We ran DFT-r2SCAN on SrCa<sub>2</sub>Ni<sub>3</sub>Ir<sub>3</sub> (010) (P2, monoclinic) (nonmagnetic calculation) and found that its surface formation energy is 1.45 J/m^2. We ran DFT-r2SCAN on SrReO4 (P21/c) and found that its total magnetic moment per atom is 0.00 μB per atom. When Mn<sub>9</sub>Cu<sub>2</sub>Al<sub>5</sub> (P4mm, tetragonal) is calculated with DFT-r2SCAN, the total magnetic moment per atom is 0.00 μB per atom. When a neutral silver monovacancy (V<sub>Ag</sub>) in Ag<sub>3</sub>Ge<sub>5</sub>As<sub>4</sub>P<sub>2</sub> (I-42m, tetragonal) (Ag-rich limit) is calculated with DFT-r2SCAN, the defect formation enthalpy ΔH<sub>f</sub> is 0.84 eV. When Tl13Sb5O2 (P-1) is calculated with DFT-r2SCAN, the total magnetic moment per atom is 0.00 μB per atom. We ran G0W0 with the Bethe-Salpeter equation (from r2SCAN) on double perovskite Ba<sub>2</sub>ScNbO<sub>6</sub> and found that its computed optical bandgap at the G0W0/BSE level is 4.07 eV, its lowest direct exciton energy (G0W0+BSE) is 4.07 eV and its computed exciton binding energy included in the optical gap is 0.57 eV. We ran r2SCAN+rVV10 on RaGe<sub>3</sub> (R-3m, rhombohedral) and found that its crystal density is 6.69 g cm⁻³, its energy relative to competing phases is 99 meV/atom, its crystal binding energy relative to isolated atoms is 3.79 eV/atom and its density of states at the Fermi energy is 0.08 per eV per atom. We ran DFT-HSE06 on Ba<sub>3</sub>Sc<sub>2</sub>O<sub>5</sub>F<sub>2</sub> (I4/mmm, tetragonal) and found that its formation enthalpy is -3.42 eV/atom. When HgBe<sub>7</sub>Te<sub>8</sub> (C2, monoclinic) is calculated with DFT-r2SCAN, the cell volume per atom is 24.0 Å³ per atom. We ran r2SCAN+rVV10, against HSE06's band edges on the hydrogen interstitial (H<sub>i</sub>) in Cs<sub>4</sub>PdTe<sub>2</sub>Br<sub>2</sub> (Cmmm, orthorhombic) and found that its H⁺ interstitial formation energy at the valence band edge is 1.09 eV. We ran DFT-r2SCAN on MnTaN<sub>2</sub> (Cmcm, orthorhombic) and found that its shear modulus μ is 139 GPa and its modulus of elasticity is 345 GPa. We ran DFT-r2SCAN on the (211) surface of A15 V3Pt (Pm-3n) and found that its work function is 4.11 eV. When the (111) surface of Ca7LaW7SbO32 (P-4) is calculated with DFT-r2SCAN, the surface formation energy is 0.77 J/m^2. When VGeSi (P3<sub>2</sub>12, trigonal) is calculated with DFT-r2SCAN, the shear modulus μ is 138 GPa and the modulus of elasticity is 324 GPa. We ran DFT-r2SCAN on Pt<sub>2</sub>AuAl (Pmma, orthorhombic) and found that its total magnetic moment per atom is 0.00 μB per atom. We ran DFT-r2SCAN on BiCuBr4 (P-1) and found that its cell volume per atom is 31.1 Å³ per atom.